Computed values

r²SCAN+U run on Rb₂Fe₄O₇ (P3̄1m) finished: formation energy per atom = -1.73 eV/atom
r²SCAN run on La₂Ti₂O₅Se₂ (C2/m) finished: formation energy per atom = -3.10 eV/atom
r²SCAN run on Ag₁₃In₂ (P1̄) finished: formation energy per atom = -0.03 eV/atom
r²SCAN run on Ni₅SnGe (P4/mmm) finished: formation energy per atom = -0.16 eV/atom
r²SCAN+rVV10 run on Na3La3PaS8 (R-3m) finished: formation energy per atom = -2.07 eV/atom
r²SCAN+rVV10 run on C₁₄H₁₄AgN₅O₃ (P2/c) finished: formation energy per atom = -0.03 eV/atom
r²SCAN+U run on CaYTi₂O₆ (Pc) finished: formation energy per atom = -3.53 eV/atom
r²SCAN run on Mg₂TiRh₄In (P4/mmm) finished: formation energy per atom = -0.73 eV/atom
r²SCAN run on CaB₂C₂ (P4/mbm) finished: formation energy per atom = -0.41 eV/atom
r²SCAN+U run on RbCoSbF6 (P3) finished: formation energy per atom = -2.54 eV/atom
r²SCAN run on Y₆AsP₂Se₃ (C2/m) finished: formation energy per atom = -2.03 eV/atom
r²SCAN run on Li₄BeCl₆ (Cc) finished: formation energy per atom = -1.95 eV/atom
r²SCAN run on La2Rh3IrGa4 (P-4m2) finished: formation energy per atom = -0.87 eV/atom
r²SCAN run on YScMgIn (F-43m) finished: formation energy per atom = -0.38 eV/atom
r²SCAN run on ScTiCu4In2 (P4/mmm) finished: formation energy per atom = -0.27 eV/atom
r²SCAN run on Pd4B (I41/amd) finished: formation energy per atom = -0.17 eV/atom
r²SCAN run on BaPd8P4 (I4/m) finished: formation energy per atom = -0.68 eV/atom
r²SCAN+rVV10 run on KNa5Te3 (Cmcm) finished: formation energy per atom = -1.09 eV/atom
r²SCAN run on TiIr₂Cu (P4/mmm) finished: formation energy per atom = -0.56 eV/atom
r²SCAN run on La₃Zn₂In (Cmmm) finished: formation energy per atom = -0.41 eV/atom
r²SCAN+rVV10 run on MgInBi (Pnma) finished: formation energy per atom = -0.12 eV/atom
r²SCAN+rVV10 run on Y4SbTe3 (Pm-3m) finished: formation energy per atom = -1.54 eV/atom
r²SCAN run on Ca₃Ag₃P (Cmcm) finished: formation energy per atom = -0.61 eV/atom
r²SCAN run on PdAs2O6 (Pmna) finished: formation energy per atom = -1.03 eV/atom